Simulation summary

CoSe in P4/nmm was studied in r2SCAN+rVV10, where its energy of exfoliation equals 29.3 meV Å⁻², its E_exf equals 99 meV/atom, its monolayer density of states at the Fermi level equals 0.80 per eV per atom, its work function W of the 2D sheet equals 4.80 eV and its layer thickness z_max − z_min from atomic coordinates equals 2.92 angstrom.
Within r2SCAN+rVV10 with HSE06 band edges, an oxygen self-interstitial (O_i) in TeO2 in C2/c (remark: further charges may be stable) is found to have a (0/2−) level relative to the valence band maximum of 2.00 eV and a (0/2−) level's depth below the conduction band minimum of 1.77 eV.
Within DFT-r2SCAN, a dilute Ti dopant in NiAs-type AuSn (remark: it replaces Au; with a chemical potential of -0.21 eV for the replaced atom) is found to have a ΔH_sol (elemental solute reference) of -0.18 eV.
Within DFT-HSE06, fluorine replacing sulfur (F_S) in orthorhombic PdS2 (remark: further charges may be stable) is found to have a (0/−) level relative to the valence band maximum of 0.22 eV and a (0/−) level's depth below the conduction band minimum of 0.64 eV.
The carbon-oxygen pair (C_Si–O_N) in beta-Si3N4 was studied in DFT-HSE06 (remark: shallow levels aren't counted), where its most positive stable charge state equals 1 e.
Fluorine replacing oxygen (F_O) in YAlTeO6 in P-31c was studied in r2SCAN with HSE06 band edges (remark: further charges may be stable), where its (+/−) level relative to the valence band maximum equals 3.77 eV and its (+/−) level's depth below the conduction band minimum equals 1.87 eV.
The (10-10) surface plane of MgZr3C2 in P63/mmc (terminated by 0.5 Mg (out of MgZr), with Zr (out of ZrC), C (out of ZrC), Mg0.5Zr (out of MgZr) and ZrC beneath) was studied in DFT-r2SCAN, where its isotropic surface stress f (tensile positive) equals 0.9 N/m.
Within DFT-r2SCAN, the (0001) surface plane of PuNi5 in P6/mmm (PuNi2-terminated, with 3 Ni beneath) is found to have a work function φ of 4.02 eV.